DFT results

Task: estimate the r2SCAN with the gap of HSE06, with independent particles result for AgBa6Li2N12Re3 (P2_1/m) (gap: HSE06).
Answer: layer thickness d (OD = 3, λ = 193 nm) 89 nm, film RI at 193 nm 2.25 and thin-film extinction coefficient (k) at λ = 193 nm 1.17

Q: What does DFT (PBEsol) give for MoN2Zr2 (P4/nmm)?
A: The ρ(300 K) for 8 nm × 8 nm wire is 22.4 micro-ohm cm.

Task: estimate the r2SCAN's bands fitted to HSE06's (with spin-orbit coupling) result for Ti3Nb3SbTe13 (R3m) (temperature: 600, bands: hse06, doping: 21).
Answer: band gap Eg used in the calculation (HSE06 including spin–orbit interaction, overlap counted as negative) 0.86 eV

Q: What does anisotropic Eliashberg theory in r2SCAN give for MgZr3 (Pm-3m)?
A: The anisotropic Eliashberg Tc (r2SCAN) is 2.0 K.

Task: estimate the HSE06, on the structure from r2SCAN+U result for HMoO2 (Pmn2_1).
Answer: electronic dielectric constant 5.04

Task: estimate the DFT (r2SCAN) result for IrO6RbTa (P4_122).
Answer: magnetization M 0.00 μB per atom

Q: What does r2SCAN+rVV10 give for Na2O2Y (P-3m1)?
A: The crystal density is 3.14 g/cm³, the ΔE vs. competing phases is 68 meV atom⁻¹, the cohesive energy (E_coh) is 4.87 eV/atom and the total density of states (TDOS) at EF is 0.09 per eV per atom.

Task: estimate the r2SCAN+rVV10 result for AgCsSe (P6_3/mmc).
Answer: ΔEf -0.82 eV/atom